When oxygen vacancy with 2 incorporated fluorine atoms near the interface of amorphous Al2O3 on amorphous InGaZnO4 (1.5 Å into the amorphous InGaZnO4 from interface 1) is calculated with HISS (remark: one site in one model; shallow levels aren't counted), the stable charge state q for any EF in the a-InGaZnO4 gap is 0.00 e. When Ga-site Al with added H close to the a-SiO2/a-InGaZnO4 interface (2.6 Å into the amorphous InGaZnO4 from interface 1) is calculated with HSE06 (remark: one site in one model; shallow levels aren't counted), the stable charge state q for any EF in the a-InGaZnO4 gap is 1 e. We ran HISS on extra H atom at an interstitial site near the amorphous HfO2/amorphous InGaZnO4 interface (3.3 Å into the amorphous HfO2 from interface 2, bonded to 1 O at charge +1, bonded to 1 Hf + 1 In at charge -1) (remark: one site in one model; shallow levels aren't counted) and found that its stable charge state q for any EF in the a-InGaZnO4 gap is 1 e.